Simulation summary

P-4m2 Si3Ge(112) [diamond structure (110)] on P-4m2 Ga2AsP(112) [zincblende (110)] | r2SCAN+rVV10 with dielectric-dependent hybrid r2SCAN band edges (remark: not checked against measurements) | valence band offset Ev(Si3Ge) − Ev(Ga2AsP) 0.35 eV | conduction band offset Ec(Si3Ge) − Ec(Ga2AsP) -0.70 eV
MgSiAs2(101) deposited on KPrS2(10-14) | r2SCAN+rVV10 with HSE06 band edges (remark: 4f levels left out) | valence band offset Ev(MgSiAs2) − Ev(KPrS2) 1.44 eV | conduction band offset Ec(MgSiAs2) − Ec(KPrS2) 0.12 eV